Calculated properties

Sr3CaSi8(11-23) surface in R32, No. 155; r2SCAN meta-GGA; E_surf: 0.82 J/m^2
Y2Ge in P-62m, (11-21) surface; r2SCAN+rVV10; E_surf: 1.27 J/m^2
Y4HfN5(310) surface in I4/m, No. 87; r2SCAN meta-GGA; E_surf: 1.24 J/m^2
LuNi4As2(110) surface in P4_2/mnm, No. 136, spin polarisation off; r2SCAN meta-GGA; E_surf: 1.55 J/m^2
Ni7PdGe8(10-1) surface in P-1, No. 2, spin polarisation off; r2SCAN meta-GGA; E_surf: 1.41 J/m^2
Y3CuAl3Si2(11-20) surface in P-62m, No. 189; r2SCAN meta-GGA; E_surf: 1.32 J/m^2
TlLaS2(0001) surface in R-3m, No. 166; r2SCAN meta-GGA (remark: may be polar); E_surf: 0.74 J/m^2
LuMn6AlGe5(10-11) surface in P-6m2, No. 187; r2SCAN meta-GGA; E_surf: 1.37 J/m^2
YSc2N3 in P-3m1, (10-12) surface; r2SCAN meta-GGA; E_surf: 1.19 J/m^2
Ni3Cu13 in C2/m, (100) surface, no spin; r2SCAN meta-GGA; E_surf: 1.70 J/m^2
Nd5GeSe4(310) surface in I4/m, No. 87; r2SCAN meta-GGA; E_surf: 0.63 J/m^2
Mg3HgTe4 in P-43m, (331) surface; r2SCAN+rVV10; E_surf: 0.50 J/m^2
Fe5Co6Al(100) surface in I4/mmm, No. 139; r2SCAN meta-GGA; E_surf: 2.66 J/m^2
Y3Pd2Zn9(123) surface in Immm, No. 71; r2SCAN meta-GGA; E_surf: 1.26 J/m^2
Hg2ZnS3(132) surface in Imm2, No. 44; r2SCAN+rVV10; E_surf: 0.46 J/m^2
Sc4O4SeS2 in Pc, (010) surface; r2SCAN meta-GGA; E_surf: 1.43 J/m^2